Computed values

Calculations on Li2TiVO4 in P2/m with r2SCAN+U shifted to the HSE06 gap yield a calculated onset above band gap of 0.36 eV, an onset of direct absorption at 10 per μm of 1.33 eV and an efficiency of an ideal solar cell 0.5 μm thick by direct absorption of 19.8 %.
With DFT-r2SCAN, we obtain for La2MnPd4Ge3 in P-4m2 a field gradient Vzz (La) of -3.07 ×10²¹ V/m², a field gradient's asymmetry (La) of 0.80, a quadrupole coupling size (La) of 15.3 MHz, a highest NQR line (La) of 3.06 MHz, a field gradient Vzz (Mn) of 3.67 ×10²¹ V/m² and a field gradient's asymmetry (Mn) of 0.00.
Calculations on MnPdPtCu in F-43m with DFT-r2SCAN yield an elastic constant (C11) of 184 GPa, an elastic constant (C12) of 167 GPa and an elastic constant (C44) of 105 GPa.
Calculations on HfZrTi in P-6m2 with DFT-r2SCAN yield a reflectance (450 nm) of 56 %, a reflectance (550 nm) of 59 %, a reflectance (633 nm) of 57 % and a reflectance (650 nm) of 57 %.